Computed values

Y2AuCu3 (space group P4mm) by HSE06 => D(E) averaged from about 0.2 eV below to about 0.2 eV above E_F 0.265 states/eV per atom
LiNbRhGa intermetallic (space group F-43m, No. 216) by mBJ => orientationally averaged effective hole mass (harmonic average) 0.257 m_e
MoCu4 intermetallic (space group I4/m, No. 87) by r²SCAN => bulk resistivity at room temperature 42.7 μΩ·cm
Mo3Al5 (space group Cmmm) by GGA-PBEsol => ΔH_f -0.15 eV/atom
Ge2BiSbTe5 (space group R3m) by rVV10 => stiffness matrix element C44 10.48 GPa, Hill-averaged Poisson ratio 0.300
W6GeSi (space group Pm-3, No. 200) by HSE06 => calculated band gap 0.00 eV
AgPS (space group Pnma, No. 62), pressurized to 3 GPa by HLE17 => calculated band gap 0.85 eV
Ba2NiLi (space group R3m) by HSE06 (remark: without LO-TO splitting) => ω_max(Γ) 304 cm⁻¹
Rh2CuAl intermetallic (space group P4/mmm, No. 123) by HSE06 => bulk elastic modulus 209 GPa
MgZnO2 (magnesium zinc oxide) (space group I4_1/amd, No. 141), pressurized to 2.5 GPa by PBEsol+U => volume 8.9 Å³ per atom
Mg2NH (space group R-3m, No. 166) by HSE06 (remark: doubtful: it includes the strain energy of another functional's geometry) => ΔH_f -0.54 eV/atom
V2Rh3 (space group Immm), at 4 GPa by GGA-PBEsol => volume 13.1 Å³ per atom